At the DFT-PBEsol level, a (111) film of YbIn3 (about 8 Å thick) shows a WF of 3.67 eV.
At the mBEEF level, a (100) slab of ZrMnPt2 (I4/mmm, no. 139) (12.0 Å film) shows a WF of 4.21 eV.
At the HISS level, a (100) thin film of HfMn2P2 (about 8 Å thick (on the ordered crystal's own axes), with Re for the outermost Mn) shows a WF of 4.86 eV.
At the r²SCAN+D3(BJ)-ATM level, the (001) surface of Sc3Te4 (C2/m) (6.3 Å film) shows a WF of 4.86 eV.
At the HLE17 level, a (110) slab of BaSrPt (F-43m, no. 216) (21.0 Å film) shows a WF of 2.54 eV.
At the DFT-PBEsol level, a (010) slab of Ca3Ni2Sn4 (C2/m, no. 12) (4.6 Å film) shows a WF of 3.68 eV.
At the DFT (r2SCAN) level, a (010) slab of CaCuIn2 (Cmcm, no. 63) (10.6 Å film) shows a WF of 2.86 eV.
According to hybrid DFT (HSE06), a (110) slab of Ni5CuAl4 (P4/mmm, no. 123) (8.1 Å film) has a WF of 4.78 eV.